First-principles data

| Compound | Symmetry | Theory | Volume [A^3/atom] |
|---|---|---|---|
| rhombohedral NaBe4P3 | R-3m, rhombohedral | r2SCAN | 14 |